Computed values

Compound, Symmetry, Method, Result
trigonal Cs1 P2 Se6 Y1, P312, "an independent-particle absorption spectrum (r²SCAN+rVV10, shifted to HSE06's gap)", static birefringence Δn (IPA) 0.238; spread in the absorption edge across light polarizations 0.00 eV; index of refraction n(λ → ∞) at the independent-particle level 2.22; high-frequency dielectric constant ε∞ in the independent-particle approximation 4.92; calculated optical absorption edge minus bandgap 0.28 eV
orthorhombic Au1 Ca1 O2, Cmce, "r²SCAN with independent particles and HSE06's gap, at long wavelengths", static birefringence Δn (IPA) 0.583; index of refraction n(λ → ∞) at the independent-particle level 2.51
Hg2SnS2Br2, P21/c, "r²SCAN+rVV10 with independent particles and HSE06's gap, at long wavelengths", static birefringence Δn (IPA) 0.071; index of refraction n(λ → ∞) at the independent-particle level 2.48
triclinic Be4 H21 Si11, P-1, "r²SCAN with independent particles and HSE06's gap, at long wavelengths", static birefringence Δn (IPA) 0.386; index of refraction n(λ → ∞) at the independent-particle level 2.02
hexagonal Al1 Nb1 O3, P-6m2, "r²SCAN+rVV10 with independent particles and HSE06's gap, at long wavelengths", static birefringence Δn (IPA) 0.879; index of refraction n(λ → ∞) at the independent-particle level 2.64
triclinic Br6 H8 O8 Zn5, P-1, "r²SCAN+rVV10 with independent particles and HSE06's gap, at long wavelengths", static birefringence Δn (IPA) 1.297; index of refraction n(λ → ∞) at the independent-particle level 2.22
rhombohedral Lu1 O2 Tl1, R-3m, "r²SCAN with independent particles and HSE06's gap, at long wavelengths", static birefringence Δn (IPA) 0.187; index of refraction n(λ → ∞) at the independent-particle level 2.51
orthorhombic Ag3 P1 Te4, Pmn2_1, "r²SCAN+rVV10 with independent particles and HSE06's gap, at long wavelengths", static birefringence Δn (IPA) 0.117; index of refraction n(λ → ∞) at the independent-particle level 3.38